Si0.5Ge0.5(100) surface with OH bound to the Si atom and H to the Ge atom of each dimer, on alternating sides of the row, surface Ge atom (bonded to O, Ge and 2 Si; 2.8 Å below the adsorbate-free surface's top heavy atom) beside reacted F2 (split into 2 × F (on Si)), θ = 0.82 nm⁻²
functional: r²SCAN+rVV10
remark: one random arrangement of the alloy; other products may be lower
Ge–O bond length: 1.84 Å
bonded Ge–Ge distance: 2.41 Å
Ge-Si bond length (min): 2.41 Å
longest Ge-Si bond distance: 2.47 Å